Crystal & Space group & Case & Method & Bulk modulus [GPa] \\
\hline
ordered Sn$_{0.5}$Si$_{6.5}$Pb & P$\bar{4}$2m & constrained to the SnGe$_2$Si$_{13}$ lattice & PBEsol & 105 \\